DFT results

Q: What does r2SCAN meta-GGA give for an O atom (bonded to 4 In; 3.96 Å from the defect) at interstitial H (charge -1; as a hydroxyl; nearest metals In at 2.5 Å, In at 2.5 Å, In at 2.6 Å, In at 2.8 Å and In at 3.2 Å) in amorphous In-Ga oxide (In:Ga = 3:1) (remark: not checked against measurements; a learned potential made the glass; metals trap two of the electrons, and in HSE06 such forms are almost never as stable as charge +1; includes a lasting rearrangement of the glass; without the cell's charged background, about 0.2 eV higher per unit of positive charge; with the core hole its sign may differ)?
A: The initial-state ΔBE(O 1s) vs. the O mean in the defect-free film is 0.10 eV and the O 1s binding energy shift in the initial-state approximation, relative to the same atom without the defect is 0.05 eV.

Q: What does r2SCAN meta-GGA give for an O atom (bonded to 3 In and 1 Ga; 2.76 Å from the defect) at an O vacancy holding one H (charge +1; as H on metal; the missing O was bonded to 2 In and 2 Ga; nearest metals Ga at 1.6 Å, In at 2.2 Å, In at 2.3 Å, Ga at 2.6 Å and Ga at 3.6 Å) in non-crystalline In-Ga oxide of metal composition In:Ga = 1:1 (remark: not checked against measurements; a learned potential made the glass; without the cell's charged background, about 0.2 eV higher per unit of positive charge; with the core hole its sign may differ)?
A: The initial-state ΔBE(O 1s) vs. the O mean in the defect-free film is -0.27 eV and the O 1s binding energy shift in the initial-state approximation, relative to the same atom without the defect is 0.19 eV.